First-principles data

| Compound | Symmetry | System | Functional | Remark | Result |
|---|---|---|---|---|---|
| CH<sub>2</sub>CCH* + O* → CHCCH* + OH* on Ir(100) | - | - | RPBE//rev-vdW-DF2 | not checked against measurements | reaction energy for separately adsorbed reactants and products 0.35 eV |
| C | Fd-3m | Ge on C's site next to O on C's site, charge -1, spin 1/2, about C1 symmetry, nucleus: C with 3 C at 1.48 to 1.49 Å, with the most spin | r2SCAN on HSE06 geometries | - | Voronoi atomic spin population ρ 0.618 electrons |
| MoSi<sub>2</sub> | No. 139 | K<sub>Si</sub> center | PBEsol on r2SCAN geometries | not checked against measurements; may not be converged with the cell's size | solution energy of K relative to bulk K and bulk Si 6.56 eV |
| ML NbOBr<sub>2</sub> (structure type: NbOI<sub>2</sub>) | - | at +2% strain along the metal-oxygen chain axis with the other axis held, in a form with no polar shift, on the polar form's lattice | r2SCAN+rVV10 | not checked against measurements | total energy minus that of the polar form 147.03 meV per 8-atom cell |
| H2O2 adsorbed on bare hexagonal La2O3(0001) | - | coverage 0.83 per nm², reacted: split into 2 × OH (on La), 1 O-O bond opened | rev-vdW-DF2//r2SCAN+rVV10 | other products may be lower | ΔE<sub>ads</sub>, reactive, from the gas phase (exothermic < 0) -1.62 eV |
| CuBr(110) surface | - | vacancy left by removing a top Cu atom (originally bonded to 3 Br) and 1 Br, 1.78 nm² surface cell | r2SCAN+rVV10 | not checked against measurements; the whole slab distorted, so it may not be the real surface | change in energy once the other metal atoms can change sites -0.13 eV |
| reaction Co(iPr-dad)2* → Co(iPr-dad)* + iPr-dad* on Si-terminated CoSi2(111) precovered with 6.1 H per nm² | - | 1.49 nm² cell, iPr-dad: 1,4-diisopropyl-1,4-diazabutadiene | harmonic transition-state theory on RPBE//rev-vdW-DF2 | a structure isn't fully relaxed; may be too fast, as any rise to the separated fragments isn't counted; the reactant is unbound in this method, so this means little | lg(k<sub>fwd</sub>/s⁻¹) at 200 °C -8.3; lg(k<sub>fwd</sub>/s⁻¹) at 300 °C -4.7; lg(k<sub>fwd</sub>/s⁻¹) at 400 °C -2.2 |
| bixbyite In<sub>2</sub>O<sub>3</sub> | No. 206 | Ca<sub>In</sub> center, In site with C2 symmetry, charge state +1, free-carrier scattering neglected, defect concentration 1 × 10²⁰ cm⁻³ | HSE06 (partly with r2SCAN force constants) + T-matrix and Boltzmann transport | the same calculation in r2SCAN missed its lab check on dopants that give free carriers; the defect's scattering is probably a little low | average rate of phonon scattering by defects at 0.5 THz from bond-stiffness changes alone 0.055 ns⁻¹; average rate of phonon scattering by defects at 1 THz from bond-stiffness changes alone 0.88 ns⁻¹; average rate of phonon scattering by defects at 1.5 THz from bond-stiffness changes alone 5.0 ns⁻¹; average rate of phonon scattering by defects at 2 THz from bond-stiffness changes alone 20 ns⁻¹; average rate of phonon scattering by defects at 3 THz from bond-stiffness changes alone 71 ns⁻¹; average rate of phonon scattering by defects at 4 THz from bond-stiffness changes alone 76 ns⁻¹ |